Relaxed structures from a DFT study of these cases, among others:
- the reaction 1/2 Br2(g) → Br(surface) on initially bare TiN(100), after adsorbing 1.4 Br per nm²
- the reaction Br(g) → Br(surface) on initially bare TiN(100), after adsorbing 1.4 Br per nm²
- the reaction HBr(g) → Br(surface) + 1/2 H2(g) on initially bare TiN(100), after adsorbing 1.4 Br per nm²
- the removal of one surface atom as TiBr(g) on initially bare TiN(100), after adsorbing 1.4 Br per nm²
- the removal of one surface atom as Ti(g) on bare TiN(100)
- the reaction 1/2 Br2(g) → Br(surface) on initially bare TiN(100), after adsorbing 2.8 Br per nm²
- the reaction Br(g) → Br(surface) on initially bare TiN(100), after adsorbing 2.8 Br per nm²
- the reaction HBr(g) → Br(surface) + 1/2 H2(g) on initially bare TiN(100), after adsorbing 2.8 Br per nm²

They can include metastable forms and reference structures, such as a clean host or a free molecule. Learned potentials proposed many of the starting structures, and made any amorphous part.

The starting surface (32 N and 32 Ti atoms), relaxed in r2SCAN+rVV10 with the first 32 atoms held:
64
Lattice="8.4487 0 0 0 8.4487 0 0 0 26" pbc="T T F"
N 0 0 2
Ti 2.112 0 2
N 4.224 0 2
Ti 6.337 0 2
Ti 0 2.112 2
N 2.112 2.112 2
Ti 4.224 2.112 2
N 6.337 2.112 2
N 0 4.224 2
Ti 2.112 4.224 2
N 4.224 4.224 2
Ti 6.337 4.224 2
Ti 0 6.337 2
N 2.112 6.337 2
Ti 4.224 6.337 2
N 6.337 6.337 2
Ti 0 0 4.112
N 2.112 0 4.112
Ti 4.224 0 4.112
N 6.337 0 4.112
N 0 2.112 4.112
Ti 2.112 2.112 4.112
N 4.224 2.112 4.112
Ti 6.337 2.112 4.112
Ti 0 4.224 4.112
N 2.112 4.224 4.112
Ti 4.224 4.224 4.112
N 6.337 4.224 4.112
N 0 6.337 4.112
Ti 2.112 6.337 4.112
N 4.224 6.337 4.112
Ti 6.337 6.337 4.112
N 0.001 -0.001 6.237
N 4.224 0 6.238
N 2.113 2.112 6.238
Ti 4.226 2.11 6.215
N 6.337 2.112 6.238
Ti 8.447 2.11 6.215
N -0.001 4.224 6.238
Ti 2.111 4.226 6.215
N 4.224 4.224 6.238
Ti 6.337 4.224 6.215
N 2.112 6.337 6.238
Ti 4.225 6.338 6.215
N 6.336 6.335 6.238
Ti 8.447 6.338 6.216
Ti 2.111 8.448 6.214
Ti 6.339 8.447 6.216
Ti 0.004 0 8.228
Ti 4.222 0.001 8.228
Ti 2.113 2.116 8.227
Ti 6.336 2.113 8.228
Ti 0.003 4.224 8.227
Ti 4.222 4.223 8.227
Ti 2.115 6.334 8.227
Ti 6.334 6.334 8.228
N 2.112 -0.001 8.383
N 6.338 -0.001 8.381
N 4.226 2.111 8.384
N 8.448 2.111 8.384
N 2.112 4.224 8.384
N 6.338 4.224 8.381
N -0.001 6.337 8.382
N 4.226 6.337 8.384

The surface at one coverage (1 Br, 32 N and 32 Ti atoms), relaxed in r2SCAN+rVV10 with the first 32 atoms held:
65
Lattice="8.4487 0 0 0 8.4487 0 0 0 26" pbc="T T F"
N 0 0 2
Ti 2.112 0 2
N 4.224 0 2
Ti 6.337 0 2
Ti 0 2.112 2
N 2.112 2.112 2
Ti 4.224 2.112 2
N 6.337 2.112 2
N 0 4.224 2
Ti 2.112 4.224 2
N 4.224 4.224 2
Ti 6.337 4.224 2
Ti 0 6.337 2
N 2.112 6.337 2
Ti 4.224 6.337 2
N 6.337 6.337 2
Ti 0 0 4.112
N 2.112 0 4.112
Ti 4.224 0 4.112
N 6.337 0 4.112
N 0 2.112 4.112
Ti 2.112 2.112 4.112
N 4.224 2.112 4.112
Ti 6.337 2.112 4.112
Ti 0 4.224 4.112
N 2.112 4.224 4.112
Ti 4.224 4.224 4.112
N 6.337 4.224 4.112
N 0 6.337 4.112
Ti 2.112 6.337 4.112
N 4.224 6.337 4.112
Ti 6.337 6.337 4.112
Ti 2.083 0 6.214
N 4.224 0 6.243
Ti 6.365 0 6.213
Ti 0 2.084 6.213
N 2.112 2.112 6.242
Ti 4.224 2.113 6.22
N 6.337 2.112 6.242
N 0 4.225 6.243
Ti 2.113 4.225 6.22
N 4.224 4.225 6.24
Ti 6.335 4.224 6.22
N 2.112 6.337 6.243
Ti 4.224 6.336 6.22
N 6.337 6.337 6.242
Ti 0 6.365 6.214
N 0 0 6.265
Ti 4.224 0 8.226
Ti 2.109 2.109 8.237
Ti 6.34 2.109 8.237
Ti 0 4.225 8.226
Ti 4.224 4.225 8.235
Ti 2.109 6.34 8.238
Ti 6.34 6.34 8.237
N 2.129 0 8.329
N 6.321 0 8.33
N 0 2.128 8.33
N 0 6.32 8.329
Ti 0 0 8.437
N 4.224 2.11 8.377
N 2.11 4.225 8.377
N 6.338 4.225 8.377
N 4.224 6.339 8.377
Br 0.006 8.439 10.949

The surface at one coverage (2 Br, 32 N and 32 Ti atoms), relaxed in r2SCAN+rVV10 with the first 32 atoms held:
66
Lattice="8.4487 0 0 0 8.4487 0 0 0 26" pbc="T T F"
N 0 0 2
Ti 2.112 0 2
N 4.224 0 2
Ti 6.337 0 2
Ti 0 2.112 2
N 2.112 2.112 2
Ti 4.224 2.112 2
N 6.337 2.112 2
N 0 4.224 2
Ti 2.112 4.224 2
N 4.224 4.224 2
Ti 6.337 4.224 2
Ti 0 6.337 2
N 2.112 6.337 2
Ti 4.224 6.337 2
N 6.337 6.337 2
Ti 0 0 4.112
N 2.112 0 4.112
Ti 4.224 0 4.112
N 6.337 0 4.112
N 0 2.112 4.112
Ti 2.112 2.112 4.112
N 4.224 2.112 4.112
Ti 6.337 2.112 4.112
Ti 0 4.224 4.112
N 2.112 4.224 4.112
Ti 4.224 4.224 4.112
N 6.337 4.224 4.112
N 0 6.337 4.112
Ti 2.112 6.337 4.112
N 4.224 6.337 4.112
Ti 6.337 6.337 4.112
Ti 2.082 0 6.216
N 4.225 0 6.248
Ti 6.367 0 6.216
Ti 0 2.082 6.216
N 2.112 2.112 6.245
Ti 4.224 2.143 6.216
N 6.337 2.112 6.245
N 0 4.225 6.248
Ti 2.143 4.224 6.216
Ti 6.306 4.225 6.216
N 2.112 6.337 6.245
Ti 4.224 6.306 6.216
N 6.337 6.337 6.245
Ti 0 6.367 6.216
N 0 0 6.267
N 4.225 4.225 6.267
Ti 4.225 0 8.221
Ti 2.112 2.112 8.244
Ti 6.337 2.113 8.244
Ti 0 4.225 8.22
Ti 2.112 6.337 8.243
Ti 6.337 6.337 8.244
N 2.13 0 8.329
N 6.319 0 8.328
N 0 2.13 8.33
N 4.225 2.095 8.328
N 2.095 4.225 8.329
N 6.354 4.225 8.329
N 0 6.319 8.328
N 4.224 6.355 8.33
Ti 0 0 8.468
Ti 4.224 4.224 8.468
Br 4.229 4.219 10.933
Br 8.446 8.442 10.933

The surface at one coverage (4 Br, 32 N and 32 Ti atoms), relaxed in r2SCAN+rVV10 with the first 32 atoms held:
68
Lattice="8.4487 0 0 0 8.4487 0 0 0 26" pbc="T T F"
N 0 0 2
Ti 2.112 0 2
N 4.224 0 2
Ti 6.337 0 2
Ti 0 2.112 2
N 2.112 2.112 2
Ti 4.224 2.112 2
N 6.337 2.112 2
N 0 4.224 2
Ti 2.112 4.224 2
N 4.224 4.224 2
Ti 6.337 4.224 2
Ti 0 6.337 2
N 2.112 6.337 2
Ti 4.224 6.337 2
N 6.337 6.337 2
Ti 0 0 4.112
N 2.112 0 4.112
Ti 4.224 0 4.112
N 6.337 0 4.112
N 0 2.112 4.112
Ti 2.112 2.112 4.112
N 4.224 2.112 4.112
Ti 6.337 2.112 4.112
Ti 0 4.224 4.112
N 2.112 4.224 4.112
Ti 4.224 4.224 4.112
N 6.337 4.224 4.112
N 0 6.337 4.112
Ti 2.112 6.337 4.112
N 4.224 6.337 4.112
Ti 6.337 6.337 4.112
Ti 2.112 0 6.219
Ti 6.336 0 6.219
Ti 0 2.112 6.219
N 2.112 2.112 6.246
Ti 4.224 2.112 6.219
N 6.337 2.112 6.246
Ti 2.112 4.225 6.219
Ti 6.337 4.224 6.219
Ti 0 6.336 6.219
N 2.112 6.337 6.246
Ti 4.224 6.337 6.219
N 6.337 6.337 6.246
N 0 0 6.259
N 4.224 0 6.259
N 0 4.224 6.259
N 4.224 4.224 6.259
Ti 2.112 2.112 8.241
Ti 6.336 2.112 8.241
Ti 2.112 6.336 8.241
Ti 6.336 6.337 8.241
N 2.112 0 8.295
N 6.337 0 8.295
N 0 2.113 8.295
N 4.225 2.112 8.295
N 2.112 4.224 8.295
N 6.337 4.224 8.295
N 0 6.337 8.295
N 4.224 6.337 8.295
Ti 4.224 0 8.512
Ti -0.001 4.224 8.511
Ti 4.224 4.224 8.511
Ti 0.001 8.448 8.511
Br 0.001 0.002 10.911
Br 4.225 0.002 10.911
Br 0.001 4.226 10.911
Br 4.226 4.225 10.911

The surface at one coverage (6 Br, 32 N and 32 Ti atoms), relaxed in r2SCAN+rVV10 with the first 32 atoms held:
70
Lattice="8.4487 0 0 0 8.4487 0 0 0 26" pbc="T T F"
N 0 0 2
Ti 2.112 0 2
N 4.224 0 2
Ti 6.337 0 2
Ti 0 2.112 2
N 2.112 2.112 2
Ti 4.224 2.112 2
N 6.337 2.112 2
N 0 4.224 2
Ti 2.112 4.224 2
N 4.224 4.224 2
Ti 6.337 4.224 2
Ti 0 6.337 2
N 2.112 6.337 2
Ti 4.224 6.337 2
N 6.337 6.337 2
Ti 0 0 4.112
N 2.112 0 4.112
Ti 4.224 0 4.112
N 6.337 0 4.112
N 0 2.112 4.112
Ti 2.112 2.112 4.112
N 4.224 2.112 4.112
Ti 6.337 2.112 4.112
Ti 0 4.224 4.112
N 2.112 4.224 4.112
Ti 4.224 4.224 4.112
N 6.337 4.224 4.112
N 0 6.337 4.112
Ti 2.112 6.337 4.112
N 4.224 6.337 4.112
Ti 6.337 6.337 4.112
Ti 0 2.112 6.195
Ti 4.224 2.112 6.195
Ti 2.112 4.278 6.219
Ti 6.337 4.278 6.219
Ti 2.112 8.395 6.219
Ti 6.337 8.395 6.219
N 0 0 6.257
N 4.224 0 6.257
N 2.112 2.112 6.252
N 6.337 2.112 6.252
N 0 4.224 6.257
N 4.224 4.224 6.257
Ti 0 6.337 6.251
N 2.112 6.337 6.265
Ti 4.224 6.337 6.252
N 6.337 6.337 6.265
N 0 2.112 8.223
Ti 2.112 2.112 8.235
N 4.224 2.112 8.223
Ti 6.336 2.112 8.236
N 2.112 0.004 8.285
N 6.337 0.005 8.285
N 2.112 4.22 8.285
N 6.337 4.22 8.285
N 0 6.337 8.298
N 4.224 6.337 8.298
Ti 0 0.06 8.496
Ti 4.224 0.06 8.496
Ti 0 4.164 8.496
Ti 4.224 4.164 8.496
Ti 2.112 6.336 8.532
Ti 6.337 6.337 8.532
Br 0 0.479 10.845
Br 4.224 0.481 10.845
Br 0 3.745 10.845
Br 4.225 3.742 10.845
Br 2.111 6.339 10.886
Br 6.338 6.338 10.886

The surface at one coverage (8 Br, 32 N and 32 Ti atoms), relaxed in r2SCAN+rVV10 with the first 32 atoms held:
72
Lattice="8.4487 0 0 0 8.4487 0 0 0 26" pbc="T T F"
N 0 0 2
Ti 2.112 0 2
N 4.224 0 2
Ti 6.337 0 2
Ti 0 2.112 2
N 2.112 2.112 2
Ti 4.224 2.112 2
N 6.337 2.112 2
N 0 4.224 2
Ti 2.112 4.224 2
N 4.224 4.224 2
Ti 6.337 4.224 2
Ti 0 6.337 2
N 2.112 6.337 2
Ti 4.224 6.337 2
N 6.337 6.337 2
Ti 0 0 4.112
N 2.112 0 4.112
Ti 4.224 0 4.112
N 6.337 0 4.112
N 0 2.112 4.112
Ti 2.112 2.112 4.112
N 4.224 2.112 4.112
Ti 6.337 2.112 4.112
Ti 0 4.224 4.112
N 2.112 4.224 4.112
Ti 4.224 4.224 4.112
N 6.337 4.224 4.112
N 0 6.337 4.112
Ti 2.112 6.337 4.112
N 4.224 6.337 4.112
Ti 6.337 6.337 4.112
N 2.111 2.114 6.167
N 6.337 2.112 6.242
N 2.112 6.338 6.242
Ti 4.248 6.325 6.247
N 0.002 0.002 6.263
N 4.224 0.001 6.267
Ti 2.106 0.067 6.256
Ti 0.064 2.118 6.257
Ti 4.159 2.123 6.252
N 0 4.224 6.258
Ti 2.109 4.161 6.255
N 4.222 4.223 6.258
Ti 6.338 4.251 6.253
N 6.336 6.338 6.273
Ti 8.425 6.332 6.252
Ti 6.344 8.422 6.25
N 4.334 2.106 8.22
Ti 6.337 2.122 8.23
N 8.339 2.112 8.221
N 2.108 4.332 8.22
Ti 2.113 6.338 8.231
N 2.119 8.338 8.228
N 6.34 0.014 8.311
N 6.334 4.207 8.314
N 0.016 6.332 8.305
N 4.207 6.327 8.3
Ti 4.153 0.079 8.405
Ti 6.331 6.334 8.373
Ti 0.09 0.092 8.483
Ti 0.101 4.129 8.516
Ti 4.121 4.123 8.512
Br 0.287 0.287 10.864
Br 3.951 0.262 10.881
Br 0.306 3.932 10.87
Br 3.879 3.918 10.861
Br 6.314 6.243 10.997
Ti 5.898 7.966 12.757
Br 6.137 1.824 13.107
Br 4.109 7.207 14.034
Br 7.682 7.159 14.046

The surface at one coverage (8 Br, 32 N and 32 Ti atoms), relaxed in r2SCAN+rVV10 with the first 32 atoms held:
72
Lattice="8.4487 0 0 0 8.4487 0 0 0 26" pbc="T T F"
N 0 0 2
Ti 2.112 0 2
N 4.224 0 2
Ti 6.337 0 2
Ti 0 2.112 2
N 2.112 2.112 2
Ti 4.224 2.112 2
N 6.337 2.112 2
N 0 4.224 2
Ti 2.112 4.224 2
N 4.224 4.224 2
Ti 6.337 4.224 2
Ti 0 6.337 2
N 2.112 6.337 2
Ti 4.224 6.337 2
N 6.337 6.337 2
Ti 0 0 4.112
N 2.112 0 4.112
Ti 4.224 0 4.112
N 6.337 0 4.112
N 0 2.112 4.112
Ti 2.112 2.112 4.112
N 4.224 2.112 4.112
Ti 6.337 2.112 4.112
Ti 0 4.224 4.112
N 2.112 4.224 4.112
Ti 4.224 4.224 4.112
N 6.337 4.224 4.112
N 0 6.337 4.112
Ti 2.112 6.337 4.112
N 4.224 6.337 4.112
Ti 6.337 6.337 4.112
N 2.111 2.114 6.167
N 6.337 2.112 6.242
N 2.112 6.338 6.242
Ti 4.249 6.325 6.247
N 0.002 0.002 6.263
N 4.224 0.001 6.267
Ti 2.105 0.067 6.255
Ti 0.064 2.117 6.257
Ti 4.159 2.123 6.252
N 0 4.223 6.259
Ti 2.109 4.161 6.256
N 4.222 4.223 6.259
Ti 6.338 4.251 6.254
N 6.336 6.338 6.273
Ti 8.424 6.332 6.252
Ti 6.345 8.422 6.25
N 4.334 2.107 8.22
Ti 6.336 2.119 8.231
N 8.338 2.112 8.221
N 2.108 4.333 8.22
Ti 2.112 6.338 8.231
N 2.12 8.338 8.227
N 6.34 0.014 8.311
N 6.334 4.207 8.313
N 0.016 6.334 8.305
N 4.207 6.329 8.3
Ti 4.151 0.077 8.403
Ti 6.332 6.336 8.372
Ti 0.092 0.091 8.486
Ti 0.099 4.129 8.515
Ti 4.122 4.122 8.511
Br 0.294 0.284 10.865
Br 3.946 0.264 10.88
Br 0.299 3.927 10.87
Br 3.877 3.92 10.861
Br 6.316 6.25 10.998
Ti 5.868 7.963 12.762
Br 6.127 1.818 13.112
Br 4.073 7.207 14.034
Br 7.649 7.149 14.053

The surface at one coverage (12 Br, 32 N and 32 Ti atoms), relaxed in r2SCAN+rVV10 with the first 32 atoms held:
76
Lattice="8.4487 0 0 0 8.4487 0 0 0 26" pbc="T T F"
N 0 0 2
Ti 2.112 0 2
N 4.224 0 2
Ti 6.337 0 2
Ti 0 2.112 2
N 2.112 2.112 2
Ti 4.224 2.112 2
N 6.337 2.112 2
N 0 4.224 2
Ti 2.112 4.224 2
N 4.224 4.224 2
Ti 6.337 4.224 2
Ti 0 6.337 2
N 2.112 6.337 2
Ti 4.224 6.337 2
N 6.337 6.337 2
Ti 0 0 4.112
N 2.112 0 4.112
Ti 4.224 0 4.112
N 6.337 0 4.112
N 0 2.112 4.112
Ti 2.112 2.112 4.112
N 4.224 2.112 4.112
Ti 6.337 2.112 4.112
Ti 0 4.224 4.112
N 2.112 4.224 4.112
Ti 4.224 4.224 4.112
N 6.337 4.224 4.112
N 0 6.337 4.112
Ti 2.112 6.337 4.112
N 4.224 6.337 4.112
Ti 6.337 6.337 4.112
Ti 0.01 2.132 6.133
N 2.132 2.092 6.126
Ti 2.093 4.214 6.133
N 8.428 4.245 6.13
N 4.222 0.003 6.217
Ti 6.339 0.013 6.176
N 6.331 2.131 6.164
N 4.226 4.21 6.214
N 2.093 6.342 6.164
Ti 4.212 6.335 6.176
N 6.328 6.345 6.199
N 0.014 8.447 6.214
Ti 2.107 0.015 6.429
Ti 4.209 2.117 6.429
Ti 6.352 4.219 6.367
Ti 0.004 6.32 6.368
N 1.975 0.153 8.397
N 4.072 2.249 8.397
N 6.443 4.184 8.391
N 0.039 6.23 8.391
Br 1.061 3.166 8.617
Br 6.631 0.497 8.742
Br 3.731 6.045 8.742
Ti 4.75 3.859 9.091
Ti 0.366 7.922 9.092
Ti 7.777 4.895 9.469
Ti 2.974 1.251 9.558
N 4.551 3.806 10.983
N 0.421 8.121 10.984
Br 4.339 8.337 10.965
N 6.94 5.733 11.072
N 2.229 1.995 11.271
Br 7.459 2.63 11.28
Br 1.597 5.216 11.281
Ti 5.907 4.553 12.133
Ti 8.12 6.762 12.133
Ti 0.903 1.079 12.194
Ti 3.141 3.32 12.194
Br 6.937 0.009 13.421
Br 4.219 5.742 13.42
Br 4.876 2.478 13.749
Br 1.751 7.801 13.752
Br 1.45 2.78 14.114
Br 7.566 5.11 14.055
